DFT results

| Compound | Space group | System | Theory | Remark | Result |
|---|---|---|---|---|---|
| In2Al4As3Sb3 | P1, no. 1 | S_As center (next to 3 Al and 1 In), 1/6 substitution | SevenNet-0 (machine-learned potential) | - | substitution energy -0.34 eV |
| Tl2ZnI4 | P21 | neutral Tl vacancy (site 1 of 2), 28-atom cell, from the pure elements | PET-MAD-S 1.6 (machine-learned potential) | - | defect formation energy 1.76 eV |
| BaCuBSe3 | C2/m, no. 12 | (100) surface, 5.1 Å thick | HSE12s+SOC | - | ionization potential 4.63 eV |
| YRh2GaSi | P4/nmm, no. 129 | - | HISS | - | calculated band gap 0.00 eV |
| Ga3BN2As2 | Cm, no. 8 | N_B⁰ center, 32-atom cell, μi = μi(pure element) | GGA-PBEsol | - | defect formation energy 3.37 eV |
| InGa2B2Sb5 | Cm, no. 8 | V_Ga⁰ center (site 2 of 2), 30-atom cell, μi = μi(pure element) | r²SCAN | doubtful: it includes the strain energy of another functional's geometry | defect formation energy 1.27 eV |
| NbSiSe | P4/nmm, no. 129 | - | HISS | - | density of states within about 0.4 eV of the Fermi level 0.298 states/eV per atom |
| half-Heusler TiIrAs | F-43m | (110) surface, 4.2 Å film | vdW-DF3-opt1 | - | ionization potential 4.27 eV |